Q: What does PBEsol on HSE06 geometries give for La_Hf–V_O in hafnium zirconium oxide (HfZrO₄) [Pc] (polar orthorhombic phase, Hf and Zr in alternate (001) planes, charge +2, spin 1/2, on the O site with 2 Hf and 1 Zr at a mean 2.11 Å, about C1 symmetry, nucleus: Zr with 7 O at 2.03 to 2.28 Å, 2.28 Å from the atom with the most spin) (remark: the defect's images may have set the spin's place; the isotropic part lacks core polarization)?
A: The ⁹¹Zr anisotropic hyperfine coupling constant b (A∥ = a + 2b) is -0.64 MHz.

Q: What does r2SCAN+rVV10 give for a gain peak (mostly the O-H stretch of weakly hydrogen-bonded OH bonded to Si; the higher in wavenumber of 2 such) in the infrared difference spectrum (after less before, reacting groups only, field normal to the surface, 20 cm-1 line width) of the step O-H* + HfI4 → O-HfI3* + HI on SiO₂(101) (α-cristobalite, 4.9 single silanols/nm²) (computational cell 1.6 nm² in area) (remark: not checked against measurements; the product may have lower forms)?
A: The IR intensity gain per cell, expressed as a single line of equal peak height is 120 km/mol.

Task: estimate the r2SCAN+rVV10 result for the band of the Mo-O stretch of OH bonded to Mo (one mode per cell) at the reacting site after the step O-MoO2Cl* + H2O → O-MoO2(OH)* + HCl (earlier: MoO2Cl2 binds at O-H and loses Cl as HCl) on hydroxylated monoclinic HfO₂(-111) with terminal and bridging OH densities of 2.3 and 2.3 nm⁻² respectively (computational cell 1.3 nm² in area) (remark: such values missed their lab check in r2SCAN+rVV10; the product may have lower forms).
Answer: harmonic vibrational frequency 724 cm⁻¹ and harmonic frequency ω of the deuterated analog (D for H) 705 cm⁻¹

Q: What does BEEF-vdW on rev-vdW-DF2 geometries give for an ordered monolayer of the alcohol C12H26O (R-OH → RO* + ½ H2, R = dodecyl) on bare Rh(111) (4.02 molecules per nm², 1 per cell) (remark: this kind of calculation missed its lab check; such changes were mostly too negative)?
A: The overlayer-induced change in work function ΔW is -1.26 eV.